Computed values

r2SCAN+rVV10 run on a-Si4O5N2, reaction Si-N + NH3 → Si-NH2 + H-N of one molecule with one Si-N bond, in the product state for one representative 1.71 Å Si–N bond, attacked Si initially coordinated by 4 N, leaving N by 3 Si at 113° and 129° to that bond (remark: a learned potential made the glass; other bonds change too; the attacked bond doesn't fully break) finished: Bader atomic charge Q of the attacked silicon centre = 3.10 e, leaving N Bader charge = -2.08 e, Bader charge of the nitrogen from the molecule = -1.62 e, transferred-H Bader charge = 0.48 e
DD-PBE0 on HSE06 geometries run on beta-Si3N4 [P63/m], C on Si's site, charge -1, spin 1/2, about C1 symmetry (remark: this charge is never the stable one) finished: summed spin population Σρ(C) = 0.64 electrons, summed spin population Σρ(N) = 0.20 electrons, summed spin population Σρ(Si) = 0.15 electrons
transition-state theory on HSE06-D3(BJ)//r2SCAN+rVV10 run on amorphous Ta2O5 with 4.7 OH per nm², MoO2Cl2 adsorbed on a full inhibitor layer of aniline (bound by aniline + OH* → C6H6N* + H2O; 3.9 per nm²), less one molecule per cell,, 1.27 nm² cell, gas at 10 Pa (remark: not checked against measurements; one patch of a glass that a learned potential made; the slab has a lower form; with estimated vibrations) finished: log10 of the equilibrium site occupancy (fraction of sites) by the intact molecule at 400 °C, neglecting reactions = -8.0
r²SCAN run on C interstitial at the (101) twin boundary in MnP-type NiSi, ground-state interstitial site, Γ = 1/1.01 atoms/nm² (remark: not checked against measurements) finished: ΔE_seg (bulk interstitial reference in NiSi, negative = segregation favored) = -1.35 eV